| formula | theory | share of atoms swapped into the seed layer [%] |
|---|---|---|
| copper deposited at 0.02 monolayers per second on the (100) surface of palladium held at 300 K and −2% strain | PBE hop and exchange barriers with kinetic Monte Carlo | 0.0 |
| rhodium deposited at 0.5 monolayers per second on the (100) face of rhodium at 670 K | PBE hop and exchange barriers with kinetic Monte Carlo | 0.0 |
| Cu-on-Cu(100) growth (strain +2%, substrate temperature 355 K, deposition rate 0.1 ML/s) | PBE hop and exchange barriers with kinetic Monte Carlo | 0.0 |
| Ag-on-Ag(100) growth (strain +2%, substrate temperature 410 K, deposition rate 100 ML/s) | PBE hop and exchange barriers with kinetic Monte Carlo | 0.0 |